O₄PuRb [No. 14] | r²SCAN+U | formation energy: -2.35 eV/atom